r²SCAN+rVV10 run on hydrogenated amorphous silicon carbonitride (SiCN:H) with 39% H (modelled as Si36N22C28H54), reaction Si-C + HCl → Si-Cl + H-C of one molecule with one Si-C bond, at one 1.87 Å bond picked as typical, with the attacked Si bonded to 1 N and 3 C, and the leaving C to 2 H and 2 Si at angles of 105°, 113° and 117° to the bond (remark: not checked against measurements; the glass is a bond-switching model) finished: E(pre-reaction complex) − E(empty glass) − E(free molecule) = -0.37 eV
r²SCAN+rVV10 run on organosilicate glass (SiCOH) with two methyl groups to three Si (modelled as Si27C18O45H54), reaction Si-O + CH3OH → Si-OCH3 + H-O of one molecule with one Si-O bond, at one 1.62 Å bond picked as typical, with the attacked Si bonded to 4 O, and the leaving O to 2 Si at an angle of 145° to the bond (remark: not checked against measurements; the glass is a bond-switching model) finished: E(pre-reaction complex) − E(empty glass) − E(free molecule) = -0.58 eV
rev-vdW-DF2 on r²SCAN+rVV10 geometries run on amorphous hydrogenated silicon carbide (a-SiC:H) containing 42 at.% hydrogen (Si40C44H60 model), reaction Si-CH3 + HCl → Si-Cl + CH4 of one molecule with one Si-CH3 bond, at one 1.89 Å bond picked as typical, with the attacked Si bonded to 4 C, and the leaving C to 3 H and 1 Si at angles of 111°, 111° and 112° to the bond (remark: not checked against measurements; the glass is a bond-switching model) finished: E(pre-reaction complex) − E(empty glass) − E(free molecule) = 0.77 eV
r²SCAN on r²SCAN+rVV10 geometries run on BPSG dielectric containing three boron and two phosphorus atoms per 14 silicon atoms (represented by Si28B6P4O75), reaction P-O + HF → P-F + H-O of one molecule with one P-O bond, at one 1.57 Å bond picked for a low transition state and for a low product, with the attacked P bonded to 4 O, and the leaving O to 1 P and 1 Si at an angle of 151° to the bond (remark: not checked against measurements; the glass is a bond-switching model) finished: E(pre-reaction complex) − E(empty glass) − E(free molecule) = -0.56 eV